Simulation summary

gaseous WO2Et2, name: diethyldioxotungsten | binary-encounter-Bethe (BEB) theory on G0W0 levels//ωB97X-D3(BJ) (remark: not checked against measurements) | 100 eV total electron ionisation (EI) cross-section: 19.3 Å² | 200 eV total electron ionisation (EI) cross-section: 15.7 Å² | 500 eV total electron ionisation (EI) cross-section: 9.36 Å² | 1000 eV total electron ionisation (EI) cross-section: 5.71 Å²